| formula | symmetry | system | method | electronic DOS in a window of about ±0.4 eV centered on the Fermi energy [states/eV per atom] |
|---|---|---|---|---|
| AsNi2P | Amm2 | Amm2 order with 50% unlike pairs | r2SCAN meta-GGA | 0.471 |